Simulation summary

Crystal & Space group & Theory & Volume [Å³/atom] \\
\hline
Al1 Ga2 La1 Sb4 & C2/m & hybrid DFT (HSE06) & 26.2 \\